With DFT-PBE, we obtain for HfO8W3 in P1, no. 1 (remark: doubtful: the cell and its end members may not have kept one structure) a ΔH_mix relative to HfO2 (P21/c) and WO2 (P21/c) of 67.60 meV atom⁻¹. Calculations on the Ga_Si defect (site 1 of 4) in Si in P-1, no. 2 (site fraction 1/32) with DFT-PBEsol (remark: doubtful) yield an average bond length at the dopant site (4 nearest neighbors) of 2.393 angstrom.